We ran HSE06 on r²SCAN geometries on an In atom (bonded to 5 O; 2.97 Å from the defect) at an O vacancy (charge +2; the missing O was bonded to 1 Ga and 2 Zn; nearest metals Ga at 2.5 Å, Zn at 2.8 Å, Zn at 2.9 Å, In at 3.0 Å and Ga at 3.7 Å) in InGaZnO₄ (amorphous, low density, 4.75 g/cm³) (remark: such values missed their lab check, which had only other elements; a learned potential made the glass) and found that its QCC C_Q for In-115 is -195 MHz.